Simulation summary

- aqueous species TiF2(OH)2(H2O)2⁻, distorted octahedral, doublet: B3LYP-D4/C-PCM with no outer waters r(Ti–F) 1.915 Å, d(Ti–OH) 1.979 Å, Ti–OH2 bond length 2.349 Å